Crystal & Symmetry & System & Method & Remark & Largest spin moment on one atom [μB] \\
\hline
MnFeSi & P3m1 & - & SCAN & not the ground state; doubtful & 2.647 \\
MgVN₂ & R3̄m & (112̄0) facet, 4.3 Å film & HSE06 hybrid DFT & - & 0.873 \\
Sr3NbFe2O9 & P-3m1 & - & HSE06 hybrid DFT & - & 3.998 \\
La2W3O12 & C2/c & Ru substituting for W (4-fold site), 1 in 6 & HSE06 hybrid DFT & doubtful & 0.918 \\
CoPbO₆At & P312 & (112̄0) facet, 7.8 Å film & SOGGA & - & 1.093 \\
Na2ScCrO4 & P2/m & - & DFT-LDA & - & 2.769 \\
GdLa₂O₃ & P3̄m1 & (101̄0) facet, 9.2 Å film & HSEsol & doubtful: the result may have an error that comes from the set-up or the analysis & 6.991 \\
NaNpCO5 & Pmn21 & (100) surface, 9.7 Å film & HISS & - & 1.553 \\
CrMoF₆ & R3̄ & - & r2SCAN meta-GGA & - & 2.631 \\
K₂MnI₂Cl₄ & I4/mmm & - & DFT (PBEsol) & - & 2.930 \\
CrBO4 & I-4 & - & r2SCAN+rVV10 & - & 1.008 \\
NaLi₂CrO₄ & I4̄2m & - & r2SCAN meta-GGA & - & 0.839 \\
Bi4V2O11 & P-1 & W substituting for V, 1 in 4 & r2SCAN meta-GGA & doubtful: differences from other cells or methods may come from unequal k-meshes, smearings or other settings & 0.686 \\
AmOCl (americium(III) oxychloride) & P4/nmm & (100) facet, 5.9 Å film & HSE06 hybrid DFT & - & 5.412 \\
gamma-tungstia & - & Sc(W) (site 1 of 2), 1 in 8 & r2SCAN meta-GGA & - & 0.404 \\
PuOF (plutonium(III) oxyfluoride) & P4/nmm & - & r2SCAN meta-GGA & - & 4.971 \\